[HSE06] V_In centre in the near-interface region of Al2O3 on cation-terminated In0.5Ga0.5As(001), 6.4 Å into the In0.5Ga0.5As from interface 2, the lower cation-terminated (001) face of In0.5Ga0.5As against Al2O3, at a site bonded to 4 As (remark: one site in one model; a metastable level; this method missed its lab check; includes rebonding): vertical level above valence band of In0.5Ga0.5As (charge -1 to -2) = 0.78 eV, relaxation energy after the vertical transition (charge -1 to -2) = 0.42 eV, vertical level above valence band of In0.5Ga0.5As (charge -2 to -1) = 0.09 eV, relaxation energy after the vertical transition (charge -2 to -1) = 0.27 eV, mass-weighted displacement ΔQ between the charge states (-1/-2) = 7.9 amu^½ Å